According to r2SCAN-L, a Pt atom occupying a Pd lattice site (Pt_Pd) (9-fold site) in orthorhombic Pd₃Te₂ (space group Cmcm) (5.56% Pt substitution) has an electronic DOS in a window of about ±0.4 eV centered on the Fermi energy of 0.562 states/eV per atom.
At the vdW-DF-cx level, tetragonal TaIrCoAl (space group P4mm) shows an electronic DOS in a window of about ±0.4 eV centered on the Fermi energy of 0.640 states/eV per atom.